{"compound": "trigonal ZrCl₂ (zirconium dichloride)", "space_group": "P3m1", "method": "r2SCAN+D4", "magnetization M [μB/atom]": 0.00}
{"compound": "tetragonal zirconium manganese germanide (ZrMn₂Ge₂)", "space_group": "I4/mmm", "method": "r2SCAN meta-GGA", "magnetization M [μB/atom]": 0.99}
{"compound": "triclinic K₂MgCr₂O₈·2H₂O", "space_group": "P1̄", "method": "r2SCAN+rVV10", "magnetization M [μB/atom]": 0.00}
{"compound": "tetragonal calcium technetium silicide (CaTc₂Si₂)", "space_group": "I4/mmm", "method": "r2SCAN meta-GGA", "magnetization M [μB/atom]": 0.00}
{"compound": "monoclinic chromium titanium telluride (Cr₂TiTe₄)", "space_group": "C2/m", "method": "DFT (PBE)", "magnetization M [μB/atom]": 1.10}
{"compound": "rhombohedral bismuth rhodium chloride (BiRhCl₆)", "space_group": "R3̄", "method": "r2SCAN+rVV10", "magnetization M [μB/atom]": 0.00}
{"compound": "tetragonal titanium copper germanide (TiCuGe₂)", "space_group": "P4/nmm", "method": "r2SCAN+rVV10", "magnetization M [μB/atom]": 0.00}
{"compound": "trigonal Eu₂SeF₂", "space_group": "P3̄m1", "method": "r2SCAN meta-GGA", "remark": "the magnetic order is undecided", "magnetization M [μB/atom]": 2.80}